Calculated properties

| compound | case | functional | remark | result |
|---|---|---|---|---|
| adsorbed Mo(NH₃)(PF₃)₃ on β-phase Mo₂N(001) with a mixed Mo–N termination | - | rev-vdW-DF2 | some starts fell apart, so it may be short-lived | minimum Mo-Mo bond length between adsorbate and surface 2.78 Å; shortest adsorbate-to-substrate F–Mo bond distance 2.32 Å; shortest adsorbate-to-substrate P–Mo bond distance 2.68 Å; longest intra-adsorbate Mo-P bond length 2.31 Å; longest intra-adsorbate F-P bond length 1.75 Å; Mo–N bond length in the adsorbate 2.36 Å |
| adsorbed Mo(C₆H₆)(CO)₃ on Mo(110) with preadsorbed NH at 9.1 per nm² | 1.75 nm² cell | rev-vdW-DF2 | the layer rearranges into a lower form than its reference | minimum Mo-Mo bond length between adsorbate and surface 2.89 Å; shortest adsorbate-to-substrate C–Mo bond distance 2.10 Å; shortest adsorbate-to-substrate O–Mo bond distance 2.08 Å; longest intra-adsorbate Mo-C bond length 2.37 Å; d_max(C-C) within the adsorbate 1.43 Å; longest intra-adsorbate C-O bond length 1.37 Å |